According to PBE+D3(BJ), trigonal ZrPI (P3m1) has an E_form of -0.95 eV per atom.

According to PBE, orthorhombic Cr3VN4 (Pmmm) (remark: not the ground state; doubtful) has an E_form of -0.53 eV per atom.

According to PBE, Sn2GeS3 (P-3m1) has an E_form of -0.32 eV per atom.

According to r2SCAN, monoclinic Pd3NiGe4 (Pm) (remark: doubtful: it includes the strain energy of another functional's geometry) has an E_form of -0.37 eV per atom.

According to PBE, YAlO3 (R32) has an E_form of -3.08 eV per atom. Measurements on YAlO3 (perovskite, Pnma) find a formation enthalpy of -1813.4 kJ/mol, or -3.7589 eV/atom (298 K).

According to PBE, chalcopyrite copper gallium telluride (I-42d) has an E_form of -0.22 eV per atom. As measured, CuGaTe2 (I-42d) has a formation enthalpy of -0.4358 eV/atom.

According to PBE, orthorhombic TiHf2O6 (Immm) (remark: doubtful: it includes the strain energy of another functional's geometry) has an E_form of -3.22 eV per atom.

According to LDA, ReSSe (R3m) has an E_form of -0.28 eV per atom.